Formula  Symmetry  Case  Functional  Remark  Thermodynamically stable defect charge state at the core, E$_F$ at 47% of the band gap above the VBM [e]  Lowest-formation-energy charge state in the bulk crystal, E$_F$ − E$_V$ = 47% of E$_g$ [e]
GaAs  F-43m  Zn on Ga's site at the Ga core of the Lomer edge dislocation, Burgers vector 1/2⟨110⟩, line along ⟨110⟩, glide plane (001), core structure: 5/7 ring, one defect per 16.0 Å of line  HSE06 on r²SCAN geometries  not checked against measurements; the crystal between the cell's cores is strongly sheared  -1  -1